Calculated properties

When Au2ZnGa3 (P-4m2) is calculated with PBEsol+D3(BJ) (remark: doubtful: it includes the strain energy of another functional's geometry), the energy relative to the Pn-3m order is 0.879 meV/atom.